* wurtzite MgTe, (0001) in-plane biaxial strain of +1.5%: MVS calculated lowest direct bandgap 3.871 eV [observed: unstrained MgTe (β, wurtzite, P63mc): band gap 3.49 eV (direct)]